DFT results

r2SCAN+rVV10 run on SiI4 adsorbed on the clean Ru(0001) surface, coverage 0.99 per nm², reacted: split into Si (on Ru) and 4 × I (on Ru), 4 I-Si bonds opened (remark: this method missed its lab check) finished: reactive adsorption energy E_ads vs. gas-phase adsorbate (more negative = stronger binding) = -8.75 eV
transition-state theory on r2SCAN+rVV10 run on single O adatom on the Ir(111) surface (remark: this method missed its lab check on barriers) finished: site-to-site jump frequency per path along the easiest direction at 25 °C = 1400 s⁻¹, site-to-site jump frequency per path along the easiest direction at 100 °C = 140000 s⁻¹, site-to-site jump frequency per path along the easiest direction at 250 °C = 2.4e+07 s⁻¹, site-to-site jump frequency per path along the easiest direction at 400 °C = 4.3e+08 s⁻¹
RPBE//rev-vdW-DF2 run on reaction MoCp2Cl2* + BH2* → MoCp2Cl* + BH2Cl* on Mo(110) (remark: the barrier may be far too high, as the path may not begin at the reactant's lowest pose) finished: reaction barrier referenced to the separately adsorbed reactants = 1.57 eV
r2SCAN+rVV10//rev-vdW-DF2 run on an adlayer of atomic Cl on Al-terminated RuAl(100), 1.07 nm² cell (remark: not checked against measurements; the surface itself rearranges; at best metastable in rev-vdW-DF2) finished: average formation energy per adsorbate at a coverage of 12.1 nm⁻², relative to gas-phase Cl2 = -1.90 eV
RPBE on rescaled r2SCAN geometries run on NbAl3 [I4/mmm], oxygen diffusing interstitially (remark: not checked against measurements) finished: 3D migration energy barrier E_m without zero-point correction = 1.19 eV, 3D diffusion barrier with r2SCAN zero-point correction = 1.20 eV
r2SCAN on r2SCAN+rVV10 geometries run on clean W(110), C atom (in C6H5S; bonded to 2 C and S, and to W of the surface) of reacted PhSH (split into C6H5S (on W) and H (on W)), surface coverage 0.88 nm⁻² (remark: other products may be lower) finished: ground-state Bader charge of C = -0.34 e, Bader charge of C with the core hole (hole charge included) = -1.23 e, adsorbate Bader electron gain in the core-hole state (overstates charge transfer) = 0.98
CCSD(T)//PBE0-D3(BJ) run on gas-phase reaction SbH2(NiPr2) → SbH + HNiPr2 (remark: not checked against measurements) finished: reaction enthalpy at 298 K = 62.3 kJ/mol
HSE06 run on α-quartz SiO2 [P3221], Ga on Si's site, in its lowest form at each charge (remark: the supercell may bias an open shell's anisotropy; not checked against measurements) finished: linear strain dependence of the formation energy under in-plane biaxial tension on (001), defect charge +1, Fermi level pinned at the valence band edge = -43 meV/%, dE_f/dε for uniaxial stress ∥ [100] (ε > 0 in tension, q = +1, E_F = E_VBM, min. over orientations) = -32 meV/%, max. dE_f/dε over orientations (uniaxial stress ∥ [100], tensile ε > 0, q = +1, E_F = E_VBM) = -6 meV/%